DFT results

At the DFT (r2SCAN) level, Fe at an interstitial site (Fe(i)) in ZnO (+3 charge state with 5 unpaired e⁻) shows an on-site force constant of Fe (softest direction) of 13.1 eV/Å², an on-site force constant of Fe (intermediate direction) of 17.7 eV/Å² and an on-site force constant of Fe (stiffest direction) of 29.0 eV/Å².